Computed values

* cubic InN₄Y₃ (Pm3̄m): WC (remark: doubtful: it includes the strain energy of another functional's geometry) formation energy -1.33 eV per atom
* monoclinic BIn₂N₄Y (Cm), at p = 6 GPa: DFT-PBEsol mean electron effective mass 0.26 electron masses
* hexagonal Fe₂Y (P6₃/mmc), non-spin-polarized: DFT-PBE (remark: doubtful: it includes the strain energy of another functional's geometry) energy relative to the ferromagnetic start 198.0 meV per Fe atom
* Bi₂O₄Sr, two-dimensional structure: LAK theoretical band gap 3.12 eV
* monoclinic MoO₆W (Pm), under biaxial strain of +2.4% in the (001) plane: rev-vdW-DF2 lattice constant a 3.934 Å, lattice constant b 3.829 Å, lattice constant c 7.067 Å, density 6.046 g/cm³, mean distance to the nearest neighbour 1.793 Å, shortest distance from Mo to its first shell of neighbours 1.680 Å
* hexagonal ReTe₄W (P6̄m2), at p = 0.5 GPa: DFT (r2SCAN) density of states within about 0.2 eV of the Fermi level 0.298 states/eV per atom, spin polarisation near the Fermi level 80.16 %, largest spin moment on one atom 0.861 μB
* wurtzite CdTe (P6₃mc): BLYP bulk modulus 32 GPa [observed: CdTe (phase not stated): bulk modulus 42.4 GPa (298 K, adiabatic, from measured elastic constants)]
* Ni2Cl3Br (C2/m), +3% biaxial strain in the (001) plane: DFT (r2SCAN) (remark: doubtful) mean electron effective mass 1.53 electron masses